Computed values

According to transition-state theory on HSE06-D3(BJ)//r2SCAN+rVV10, the reaction aniline → NHPh* + H* (by N-H scission, opening one of the surface's Si-Si bonds) on Si(100)-(2×1), with one H on each dimer atom (1.18 nm² cell, gas at 10 Pa) (remark: r2SCAN+rVV10 missed its lab check on sticking probabilities; the product can fall back, so it assumes a further step that takes 1 s; the saddle covers only part of the step) has a log10 of the net rate per site in s⁻¹, ignoring competing reactions (150 °C) of -8.2, a log10 of the net rate per site in s⁻¹, ignoring competing reactions (250 °C) of -7.2, a log10 of the net rate per site in s⁻¹, ignoring competing reactions (350 °C) of -7.9 and a log10 of the net rate per site in s⁻¹, ignoring competing reactions (450 °C) of -8.6. At the transition-state theory on r2SCAN+rVV10 level, the reaction [C2H3O2]* + CoCp2 → C5H5* + [C2H3O2]Co(C5H5) (CoCp2 = bis(cyclopentadienyl)cobalt) at a full inhibitor layer of acetic acid (bound by AcOH + OH* → C2H3O2* + H2O; 0.7 per nm²) on methylated a-SiO2 representing SiOCH, with surface densities of 2.8 nm⁻² for Si-CH3 and 1.4 nm⁻² for OH (A = 1.45 nm², P = 10 Pa) (remark: not checked against measurements; a higher saddle may lie on the way; from a constrained structure, not a true saddle; its electronic state is in doubt; one patch of a glass that a learned potential made; the by-product is still bonded; the slab may have a lower form; with estimated vibrations) shows a log10 of the net rate per site in s⁻¹, ignoring competing reactions (150 °C) of -23.6, a log10 of the net rate per site in s⁻¹, ignoring competing reactions (250 °C) of -19.1 and a log10 of the net rate per site in s⁻¹, ignoring competing reactions (350 °C) of -16.0.